Simulation summary

When gas-phase oxidative addition of NH3 at Ir(hfac)(CO)2 to form IrH(hfac)(NH2)(CO)2 (hfac: hexafluoroacetylacetonate) is calculated with ωB97X-D3(BJ), the N-H distance (broken bond, in the product) is 2.57 Å, the N-H Mayer bond order (broken bond, in the product) is 0.00, the Ir-N distance (new bond in the product) is 2.02 Å, the Ir-N Mayer bond order (new bond in the product) is 0.86, the Ir-H distance (new bond in the product) is 1.57 Å and the Ir-H Mayer bond order (new bond in the product) is 0.88.